Within transition-state theory on rev-vdW-DF2//r2SCAN+rVV10, MoCl5 adsorbed on a full inhibitor layer of acetic acid (bound by AcOH → C2H3O2* + ½ H2; 7.6 per nm²), less one molecule per cell, on Ru (0001), bare (surface cell area 1.57 nm², p = 10 Pa) (remark: not checked against measurements; the adsorbed precursor is ionized, so this holds only at about one per cell; with estimated vibrations) is found to have a log10 of the equilibrium fractional coverage by the intact molecule, ignoring reactions (400 °C) of -2.7.

Within rev-vdW-DF2//r2SCAN+rVV10, the reaction SiHCl3(g) → SiHCl2* + Cl* (dissociative adsorption) at the two atoms of one dimer (bare Si and bare Si) on otherwise H-covered Si(001)-2×1, with one C atom in the nearest like top site that isn't bonded to the site (2.36 nm² cell) (remark: not checked against measurements) is found to have an adsorption energy before reaction (negative if bound) of -0.44 eV and a reaction energy (from the separated reactants to the product) of -2.31 eV.

Within rev-vdW-DF2, the (110) facet of Mo3Al intermetallic (Pm-3n) (outer planes as cut: Al2/Mo2/Mo2/Mo2 at depths of 0.0/0.9/1.8/2.6 Å) (remark: not checked against measurements) is found to have a work function of 4.36 eV.

Within ωB97M-V//PBE0-D3(BJ), the gas-phase reaction Ru(MeCp)(dmpd) + NH3 → Ru(MeCp)(NH2) + Hdmpd (dmpd: 2,4-dimethylpentadienyl) (remark: not checked against measurements) is found to have a reaction enthalpy at 298 K of 211.1 kJ/mol, a Gibbs energy of reaction at 298 K and 1 bar of 190 kJ/mol, a Gibbs energy of reaction at 500 K and 1 bar of 176 kJ/mol and a Gibbs energy of reaction at 700 K and 1 bar of 163 kJ/mol.

Within HSE, defect complex of an oxygen vacancy and an added hydrogen atom near the a-SiO2/a-InGaZnO4 heterointerface (distance from interface 2 into the amorphous InGaZnO4: 6.3 Å) (remark: one site in one model; one charge is only metastable; the glass itself may hold the carrier; the passivant doesn't stay bonded at the defect; an unsure charge correction; this method missed its lab check) is found to have a transition level above valence band of amorphous InGaZnO4 (+3/+1) of 2.88 eV.

Within r2SCAN ΔSCF on r2SCAN+rVV10 geometries, a surface O atom (bonded to Si, and to Al of the adsorbate; 0.3 Å below the adsorbate-free surface's top heavy atom) beside the adsorbed product of the step O-AlMe2* + H → O-AlMe(CH2)* + H2 (earlier: AlMe3 monomer binds at O-H and loses Me as CH4) on α-cristobalite SiO2 (101) with silanol number α_OH = 4.9 nm⁻² (single silanols) (surface coverage 0.61 nm⁻²) (remark: its lab check passed, but had no case like this; the product may have lower forms) is found to have a core-level O 1s binding energy (from the vacuum level of the adsorbate-free surface, calibrated to one measured line) of 536.71 eV, a core-level O 1s binding-energy shift (relative to the substrate's own line) of -1.26 eV, an initial-state part of the O 1s shift (relative to the substrate's own line) of -1.13 eV and a final-state (screening) part of the O 1s shift (relative to the substrate's own line) of -0.13 eV.

Within r2SCAN+rVV10, MoO2Cl2(ads) on clean Rh(111) (coverage 1.01 × 10¹⁴ cm⁻², molecular state) (remark: this method missed its lab check; at best metastable, as a reacted form is lower in r2SCAN+rVV10) is found to have an adsorption energy (negative if bound) of -2.33 eV.

Ta on Al's site in zinc-blende AlAs (F-43m) was studied in DD-RSH-CAM, where its distance from the Ta atom to its nearest neighbour, As (charge +2) equals 2.48 Å, its displacement of the Ta atom from the lattice site (charge +2) equals 0.09 Å, its distance from the Ta atom to its nearest neighbour, As (charge +1) equals 2.50 Å, its displacement of the Ta atom from the lattice site (charge +1) equals 0.07 Å, its distance from the Ta atom to its nearest neighbour, As (charge 0) equals 2.52 Å and its displacement of the Ta atom from the lattice site (charge 0) equals 0.02 Å.

the gas-phase ligand exchange Rh(CH2CHCH2)3 + Si2H6 → RhH(CH2CHCH2)2 + CH2CHCH2SiH2SiH3 was studied in transition-state theory with Eckart tunneling on PBE0-D3(BJ)//ωB97X-D3(BJ) (remark: not checked against measurements; part of the path wasn't followed, so the barrier may be higher), where its log10 of the rate constant in cm³ molecule⁻¹ s⁻¹ (100 °C, high-pressure limit) equals -27.8, its log10 of the rate constant in cm³ molecule⁻¹ s⁻¹ (200 °C, high-pressure limit) equals -25.0, its log10 of the rate constant in cm³ molecule⁻¹ s⁻¹ (300 °C, high-pressure limit) equals -23.2 and its log10 of the rate constant in cm³ molecule⁻¹ s⁻¹ (400 °C, high-pressure limit) equals -21.9.

An O atom (bonded to 2 In, 1 Ga and 1 Zn; to 1 In, 1 Ga and 1 Zn without the defect; 2.21 Å from the defect) at an O vacancy (charge +2; the missing O was bonded to 1 In, 2 Ga and 1 Zn; nearest metals Ga at 2.2 Å, Ga at 2.2 Å, In at 2.3 Å, Zn at 2.7 Å and In at 3.3 Å) in InGaZnO4 (amorphous) was studied in LAK on r2SCAN geometries (remark: such values missed their lab check; a learned potential made the glass), where its quadrupole coupling C_Q of ¹⁷O equals -2.60 MHz.

Within HSE06 on r2SCAN geometries, a Ga atom (bonded to 4 O; 3.77 Å from the defect) at interstitial H (charge -1; as a hydroxyl; nearest metals Ga at 2.3 Å, In at 2.5 Å, In at 2.8 Å, In at 3.1 Å and In at 3.4 Å) in a-In-Ga-O (cation ratio In:Ga = 1:1) (remark: such values missed their lab check; a learned potential made the glass; metals trap two of the electrons, and in HSE06 such forms are almost never as stable as charge +1; includes a lasting rearrangement of the glass) is found to have a quadrupole coupling C_Q of ⁷¹Ga of 20.7 MHz.

Within RPBE on r2SCAN geometries, Ru on Ti's site in amorphous Ti38B25N37 (mean over sites) (remark: not checked against measurements; a learned potential made the glass; the electronic state varies in some hops; some hops differ from the host atom's; sites were chosen for an easy hop of the host's atom) is found to have an activation energy of the vacancy hop relative to Ti's own (barrier difference less binding) of 0.78 eV.

Within scalar-relativistic PBE0, an isolated pair of neutral Zr and In atoms (lowest electronic state found, relative to the separate atoms) (remark: not checked against measurements) is found to have an interaction energy (1.3 Å apart) of 66.99 eV, an interaction energy (1.4 Å apart) of 45.72 eV, an interaction energy (1.5 Å apart) of 31.19 eV, an interaction energy (1.6 Å apart) of 21.15 eV, an interaction energy (1.8 Å apart) of 9.354 eV and an interaction energy (2 Å apart) of 3.628 eV.

w-Al0.75Sc0.25N:La with La at 8.33% of cation sites (zero external stress, single Al32Sc12La4N48 SQS cell, concerted ferroelectric switching via layered hexagonal geometry) was studied in HSE06 on r2SCAN+rVV10 geometries, where its calculated band gap (at the transition state) equals 2.67 eV.

Within r²SCAN, the complex formed by a vacant N site and a vacant B site (VN–VB) in h-boron nitride (P63/mmc) (experimental lattice constants, q = 0) (remark: such values missed their lab check, which had only other elements) is found to have an initial-state B 1s binding-energy shift from the perfect crystal (one atom 3.7 Å from the defect's centre) of -0.41 eV, an initial-state B 1s binding-energy shift from the perfect crystal (one atom 3.8 Å from the defect's centre) of 0.55 eV and an initial-state B 1s binding-energy shift from the perfect crystal (one atom 3.9 Å from the defect's centre) of 0.59 eV.

an interfacial Si dangling bond (O₂Si back-bonds) at the Si(001)/SiO2 interface, structural model 2 (0.9 Å into the amorphous SiO2 from interface 1, total charge -1, reaction: Si-H → H in one of that atom's back bonds) was studied in HISS (remark: one path at one site in one model; the bonds that change differ from those named; the same calculation in HSE06 missed its lab check), where its energy of the transition state relative to the neutral passivated site alone and an electron at the conduction edge of Si equals 2.78 eV.

the gas-phase dissociative ionization e⁻ + BiH2 → BiH + H⁺ + 2 e⁻ was studied in PBE0-D3(BJ)//ωB97X-D3(BJ) (remark: not checked against measurements), where its thermochemical threshold energy at 0 K equals 15.74 eV.

Within r2SCAN ΔSCF on r2SCAN+rVV10 geometries, a C atom (in CO; bonded to O, and to Si of the surface) of reacted Mo(CO)6 (split into C5MoO5 (on Si) and CO (on Si)) on clean Si(100)-p(2×2) with buckled dimers (surface coverage 0.85 nm⁻²) (remark: not checked against measurements; other products may be lower; less sure, as electrons probably drifted into a level that the hole pulls down) is found to have a core-level C 1s binding-energy shift (relative to C bonded to O and Mo in gaseous hexacarbonylmolybdenum) of -1.65 eV and a final-state (screening) part of the C 1s shift (relative to C bonded to O and Mo in gaseous hexacarbonylmolybdenum) of -2.97 eV.

wurtzite AlN with Sc on 33.3% of the cation sites, with the dopants filling whole columns along c (stress-free, Al32Sc16N48 cell, uniform polarization reversal through the layered hexagonal structure) was studied in LDA (remark: not checked against measurements), where its switching barrier equals 65.5 meV per formula unit and its energy of the reversed state relative to the start, with the dopants left in place equals 0.0 meV per formula unit.

the dissociation of adsorbed Ti(NH2)Cl4 into adsorbed Ti(NH)Cl4 and H on the N/Ti-terminated TiN(100) surface was studied in RPBE//rev-vdW-DF2 (remark: this method puts whole depositions too far uphill), where its reaction energy (each species adsorbed separately) equals 0.80 eV.

the reaction AlI* → Al* + I* on Al/Ni-terminated NiAl(110) precovered with 3.2 I per nm² (supercell area of 0.94 nm²) was studied in optB88-vdW//rev-vdW-DF2 (remark: the same calculation in rev-vdW-DF2 missed its lab check on clean surfaces' barriers; the barrier may be too high, as the path starts above the reactants' lowest state; an earlier saddle may be higher), where its activation barrier from the adsorbed reactant equals 1.28 eV, its reverse activation barrier from the separately adsorbed products equals 0.67 eV and its energy of the transition state less that on the clean surface, both relative to the gas equals 0.39 eV.

the magnesium nickel phosphide Mg2Ni3P (R-3m) was studied in RPBE (remark: not checked against measurements), where its ballistic conductance per area (across the (0001) plane) equals 0.970 ×10¹⁵ S/m², its ballistic conductance per area (across the (10-10) plane) equals 0.539 ×10¹⁵ S/m², its ballistic conductance per area (across the (11-20) plane) equals 0.532 ×10¹⁵ S/m², its ballistic conductance per area (across the (10-11) plane) equals 0.586 ×10¹⁵ S/m² and its ballistic conductance per area (mean over all planes) equals 0.705 ×10¹⁵ S/m².

an in-plane S divacancy in free-standing puckered monolayer GeS was studied in rev-vdW-DF2 (remark: such values missed their lab check), where its transition level above valence band (+2/+1) equals -0.58 eV, its transition level below conduction band (+2/+1) equals 2.23 eV and its transition level relative to the vacuum level (+2/+1) equals -5.73 eV.

Within r²SCAN, Eu-doped m-Hf0.5Zr0.5O2 (P21/c), 6.25 cat% Eu, with 1.56% compensating O vacancies (zero pressure, one Hf15Zr15Eu2O63 SQS) (remark: not checked against measurements) is found to have a mean optical permittivity of 4.64.

The etch step *MoOCl2 + *Cl → MoOCl3(g) (the Mo is an adatom, and takes Cl from the terrace) on Mo(110) at a terrace loading of 5.4 Cl/nm² (1.12 nm² supercell) was studied in r2SCAN+rVV10 (remark: not checked against measurements; a structure isn't fully relaxed; the saddle may be that of another motion), where its activation barrier (from an intermediate) equals 0.40 eV and its reverse barrier (from an intermediate) equals 0.39 eV.

A Ga atom (neighbours O at 1.83, 1.85 and 1.90 Å; nearest metal Ga at 3.10 Å; 1.89 Å from the defect) with the most spin in its sphere at an O vacancy (charge +1; the missing O was bonded to 3 Ga; nearest metals Ga at 1.9 Å, Ga at 1.9 Å, Ga at 2.1 Å, Ga at 3.5 Å and Ga at 3.6 Å) in non-crystalline In–Ga–Zn oxide with [In]:[Ga]:[Zn] = 1:3:2 was studied in r²SCAN (remark: a learned potential made the glass; this form is never the stable one in HSE06), where its net s spin on the atom (in its PAW sphere) equals 0.150 electrons, its net p spin on the atom (in its PAW sphere) equals 0.126 electrons and its net d spin on the atom (in its PAW sphere) equals 0.000 electrons.

the step Ta(CH3)4Cl* + H* → Ta(CH3)3Cl* + CH4* on Al3Ta(110) with Al termination was studied in harmonic transition-state theory on optB88-vdW//rev-vdW-DF2 (remark: the same calculation in rev-vdW-DF2 missed its lab check on barriers; a lower path, on which other bonds change too, may exist), where its log10 of the backward rate constant in s⁻¹ (300 °C, per site at unit coverages) equals -7.6.

Zn in place of one Ni atom in the top plane of the ferromagnetic Ni(111) surface was studied in RPBE on rescaled rev-vdW-DF2 geometries (remark: the same calculation in rev-vdW-DF2 missed its lab check on pure metals), where its substitution energy (Zn taken from solid Zn, Ni returned to ferromagnetic solid Ni) equals -0.80 eV and its segregation energy (from the like site 4.0 Å deep, negative if this site is favored) equals -0.46 eV.

Within r2SCAN+rVV10//rev-vdW-DF2, AlFI2 adsorbed on the (110) facet of Al3Ti with Al as the terminating layer (remark: the same calculation in rev-vdW-DF2 missed its lab check on binding energies) is found to have a harmonic free energy of adsorption at 10 Pa (200 °C) of -1.17 eV, a harmonic free energy of adsorption at 10 Pa (300 °C) of -0.90 eV and a harmonic free energy of adsorption at 10 Pa (400 °C) of -0.63 eV.

Within GGA-PBEsol, interstitial Pd (Pd_i) diffusion in carbon (C) (Fd-3m) (path: the lowest for long-range travel, charge 0) (remark: the same calculation in r2SCAN missed its lab check) is found to have a lowest principal value of the saddle's elastic dipole less the ground state's orientation average (positive if it expands the crystal) of -34.3 eV, a middle principal value of the saddle's elastic dipole less the ground state's orientation average (positive if it expands the crystal) of -3.8 eV and a highest principal value of the saddle's elastic dipole less the ground state's orientation average (positive if it expands the crystal) of 39.6 eV.

Within HSE06 on r2SCAN geometries, an O atom (bonded to 2 In, 1 Ga and 1 Zn; to 1 In, 1 Ga and 1 Zn without the defect; 3.17 Å from the defect) at interstitial H (charge -1; as a hydroxyl; nearest metals In at 2.7 Å, In at 2.8 Å, In at 2.9 Å, Ga at 2.9 Å and Zn at 3.1 Å) in non-crystalline In–Ga–Zn oxide with [In]:[Ga]:[Zn] = 3:1:1 (remark: such values missed their lab check; a learned potential made the glass; it may ionize in a larger cell; metals trap two of the electrons, and in HSE06 such forms are almost never as stable as charge +1; includes a lasting rearrangement of the glass; the sign means little, as η is near 1) is found to have a quadrupole coupling C_Q of ¹⁷O of -3.87 MHz.

The reaction [CHO2]* + Hf(NMe2)4 → NMe2* + [CHO2]Hf(NMe2)3* (Hf(NMe2)4 = tetrakis(dimethylamido)hafnium) at a full inhibitor layer of HCOOH (bound by HCOOH → CHO2* + ½ H2; 6.7 per nm²) on Cu (111), bare (surface cell area 1.48 nm², p = 10 Pa) was studied in transition-state theory on r2SCAN+rVV10 (remark: not checked against measurements; a by-product's leaving isn't counted; from a constrained structure, not a true saddle; other bonds change too; the product can fall back, so it assumes a further step that takes 1 s; with estimated vibrations), where its log10 of the net rate per site in s⁻¹, ignoring competing reactions (150 °C) equals -9.2, its log10 of the net rate per site in s⁻¹, ignoring competing reactions (250 °C) equals -8.5 and its log10 of the net rate per site in s⁻¹, ignoring competing reactions (350 °C) equals -9.2.